Calculated properties

ordered BiSbSe₁.₅Te₀.₅S (Pm)
functional: PBE+D3
remark: doubtful: it includes the strain energy of another functional's geometry
energy of mixing from Bi2Sb2Se3Te3 and Bi2Sb2Se3S3 in the R3m structure: 3.754 meV/atom